* monoclinic gallia, zinc-for-gallium substitution adjacent to an iron-for-gallium substitution, charge +1, spin 3/2, on the Ga site with 4 O at a mean 1.84 Å and the Ga site with 6 O at a mean 2.00 Å, about C1 symmetry, nucleus: Zn with 4 O at 1.88 to 2.07 Å, part of the defect, 3.43 Å from the atom with the most spin: DD-PBE0 on HSE06 geometries (remark: the ground state is unsure) ⁶⁷Zn electric quadrupole coupling e²qQ/h 31.6 MHz, site spin magnetisation (Voronoi-cell integration) 0.007 electrons
* alpha-Al2O3 (R-3c), Zn on Al's site next to a vacancy of Al, charge -1, spin 3/2, about C1 symmetry, nucleus: Zn with 6 O at 1.93 to 2.18 Å, part of the defect, 4.69 Å from the atom with the most spin: PBEsol on HSE06 geometries (remark: the ground state is unsure) ⁶⁷Zn electric quadrupole coupling e²qQ/h 20.8 MHz, site spin magnetisation (Voronoi-cell integration) 0.081 electrons
* B4 zinc(II) oxide, osmium-for-zinc substitution, charge +1, spin 3/2, about Cs symmetry, nucleus: Zn with 4 O at 1.95 Å, 3.47 Å from the atom with the most spin, mean of 2 alike: DD-PBE0 on HSE06 geometries (remark: the ground state is unsure) ⁶⁷Zn electric quadrupole coupling e²qQ/h 10.5 MHz, site spin magnetisation (Voronoi-cell integration) 0.013 electrons
* diamond cubic silicon (Fd-3m), nickel interstitial defect adjacent to a substitutional zinc atom, charge 0, spin 1, about C3v symmetry, nucleus: Zn with 4 Si at 2.26 to 2.52 Å and 1 Ni at 2.30 Å, part of the defect, 2.3 Å from the atom with the most spin: hybrid DFT (HSE06) (remark: the ground state is unsure) ⁶⁷Zn electric quadrupole coupling e²qQ/h -45.6 MHz, asymmetry parameter η 0.00, site spin magnetisation (Voronoi-cell integration) 0.164 electrons, p contribution to the site's PAW-sphere spin magnetisation 0.072 electrons, d-orbital spin population in the atom's PAW sphere -0.001 electrons
* rutile stannic oxide, zinc-for-tin substitution adjacent to a zinc-for-tin substitution, charge -3, spin 1/2, about Cs symmetry, nucleus: Zn with 6 O at 2.05 to 2.21 Å, part of the defect, 2.21 Å from the atom with the most spin: DD-PBE0 on HSE06 geometries ⁶⁷Zn electric quadrupole coupling e²qQ/h 8.67 MHz, site spin magnetisation (Voronoi-cell integration) -0.002 electrons
* monoclinic IGZO (P2/m), vacancy on the oxygen sublattice adjacent to a zinc-on-gallium antisite, Ga and Zn ordered in rows, charge 0, spin 1/2, on the O site with 2 Ga and 2 Zn at a mean 1.99 Å, about Cs symmetry, nucleus: Zn with 4 O at 1.97 to 2.21 Å, with the most spin, mean of 2 alike: hybrid DFT (HSE06) (remark: this charge is never the stable one) ⁶⁷Zn electric quadrupole coupling e²qQ/h 26.3 MHz, asymmetry parameter η 0.32, site spin magnetisation (Voronoi-cell integration) 0.216 electrons, local s-channel spin population (PAW-sphere projection) 0.042 electrons, p contribution to the site's PAW-sphere spin magnetisation 0.035 electrons, d-orbital spin population in the atom's PAW sphere 0.006 electrons
* bixbyite indium sesquioxide, fluorine interstitial defect adjacent to a zinc-for-indium substitution, charge -1, spin 1/2, on the In site with 6 O at a mean 2.18 Å, about C1 symmetry, nucleus: Zn with 6 O at 2.01 to 2.28 Å, part of the defect, 2.01 Å from the atom with the most spin: hybrid DFT (HSE06) ⁶⁷Zn electric quadrupole coupling e²qQ/h -18.8 MHz, asymmetry parameter η 0.57, site spin magnetisation (Voronoi-cell integration) 0.000 electrons, local s-channel spin population (PAW-sphere projection) -0.004 electrons, p contribution to the site's PAW-sphere spin magnetisation -0.004 electrons, d-orbital spin population in the atom's PAW sphere 0.007 electrons